Au4 Ba1 Ca2 Mg1 (R3̄m, #166) by r2SCAN meta-GGA => shear modulus of elasticity 7.9 GPa, elastic modulus (E) 22.2 GPa, Poisson ratio 0.40, calculated density 8.37 g/cm^3, bulk modulus (K) 36.9 GPa, universal elastic anisotropy (A_U) 3.2
BaSrAs2 (P-62m) by r²SCAN+rVV10 => shear modulus of elasticity 20.1 GPa, elastic modulus (E) 51.7 GPa, Poisson ratio 0.29, calculated density 4.68 g/cm^3, bulk modulus (K) 40.4 GPa, universal elastic anisotropy (A_U) 0.08